Formula, Space group, Functional, Result
tetragonal MoNb6Ni, I4/mmm, r²SCAN, ε2^inter(3 eV) 18; ε2^inter(5 eV) 15
tetragonal AlAsZr4, P4/mcc, r²SCAN, ε2^inter(3 eV) 12; ε2^inter(5 eV) 9.2
monoclinic La4SbSnTe2, P2/m, r2SCAN+rVV10, ε2^inter(3 eV) 8.5; ε2^inter(5 eV) 8.6
hexagonal PPdSm, P63/mmc, r²SCAN, ε2^inter(0.5 eV) 3.0; ε2^inter(0.75 eV) 2.1; ε2^inter(1 eV) 2.3; ε2^inter(1.25 eV) 9.3; ε2^inter(1.5 eV) 27; ε2^inter(2 eV) 19
YRh4Bi, F-43m, r²SCAN, ε2^inter(3 eV) 13; ε2^inter(5 eV) 9.5
Sr3LaAl8, P3m1, r²SCAN, ε2^inter(3 eV) 13; ε2^inter(5 eV) 5.7
A15 NiV3, -, r²SCAN, ε2^inter(0.5 eV) 127; ε2^inter(0.75 eV) 82; ε2^inter(1 eV) 64; ε2^inter(1.25 eV) 57; ε2^inter(1.5 eV) 54; ε2^inter(2 eV) 38
tetrataenite (FeNi), -, r²SCAN, ε2^inter(3 eV) 15; ε2^inter(5 eV) 5.1
tetragonal GeMn3N, I4/mcm, r²SCAN, ε2^inter(3 eV) 14; ε2^inter(5 eV) 7.5
orthorhombic Mg5PPd6, Cmmm, r²SCAN, ε2^inter(0.5 eV) 88; ε2^inter(0.75 eV) 45; ε2^inter(1 eV) 28; ε2^inter(1.25 eV) 17; ε2^inter(1.5 eV) 14; ε2^inter(2 eV) 10
tetragonal Cu3PdPt12, P4/mmm, r²SCAN, ε2^inter(0.5 eV) 144; ε2^inter(0.75 eV) 97; ε2^inter(1 eV) 56; ε2^inter(1.25 eV) 36; ε2^inter(1.5 eV) 29; ε2^inter(2 eV) 21
orthorhombic AsMn5, Cmmm, r²SCAN, ε2^inter(0.5 eV) 55; ε2^inter(0.75 eV) 34; ε2^inter(1 eV) 26; ε2^inter(1.25 eV) 25; ε2^inter(1.5 eV) 22; ε2^inter(2 eV) 18
La5RhSn2, Pbam, r²SCAN, ε2^inter(3 eV) 12; ε2^inter(5 eV) 9.0
FrPdTe, C2/m, r2SCAN+rVV10, ε2^inter(0.5 eV) 0.50; ε2^inter(0.75 eV) 2.5; ε2^inter(1 eV) 2.8; ε2^inter(1.25 eV) 1.6; ε2^inter(1.5 eV) 1.0; ε2^inter(2 eV) 2.1
Ta3Nb3B4, Amm2, r²SCAN, ε2^inter(3 eV) 18; ε2^inter(5 eV) 13
cubic Ag4BaSn, F-43m, r²SCAN, ε2^inter(3 eV) 9.4; ε2^inter(5 eV) 2.6